First-principles data

Au2Ta5W (P-4m2) | PBEsol | volume 17.1 Å3/atom
BCrZr (P4/nmm), neutral chromium monovacancy, 24 atoms/cell | PBEsol | DOS near EF (about ±0.4 eV) 0.829 states/eV per atom
Cu4Pt (I4/m), (001)-oriented surface, slab thickness = 3.7 Å | PBEsol | DOS near EF (about ±0.2 eV) 0.375 states/eV per atom
Mg4NiRh (I422), neutral oxygen interstitial, 24-atom cell, chemical potentials of the pure elements | HSE06 (remark: doubtful: it includes the strain energy of another functional's geometry) | formation energy E_f -3.42 eV
MoAlN2 (P3m1), (11-20) surface, 7.5 Å film | HSE06 | DOS near EF (about ±0.2 eV) 0.092 states/eV per atom
Heusler Pd2SnTi (Fm-3m), (110)-oriented surface, slab thickness = 9.0 Å | PBEsol | surface energy per unit area 1.43 J m⁻²
Ba5Se4Te (I4/m) | HSE06 | formation energy per atom -2.24 eV atom⁻¹
Ag2CuSbSe4 (I-42m) | PBEsol (remark: without LO-TO splitting) | highest optical phonon frequency at Γ 203 cm-1
IrRhY2 (P4/mmm), rhodium-site iron, 1 out of 8 | r²SCAN | substitution energy E_sub 2.25 eV
Cu4O4Sc2SeTe3Y2 (I4mm) | HSE06 | calculated band gap Eg 1.48 eV
FePt3 (P4/mmm), platinum-site tungsten (site 2 of 2), 1 out of 24 | PBEsol | substitution energy E_sub -0.31 eV
Ga5P2Sb3 (Imm2), (100) surface, 4.1 Å film | PBEsol | VBM depth below vacuum 5.10 eV